antipolar orthorhombic (Pbca) ZrO2 with Ca on 6.25% of the cation sites and Mo on 6.25% of the cation sites, stress-free, one quasi-random Zr28Ca2Mo2O64 cell by r2SCAN+rVV10 (remark: not checked against measurements) => total energy difference with respect to the polar Pca2_1 polymorph -10.2 meV per formula unit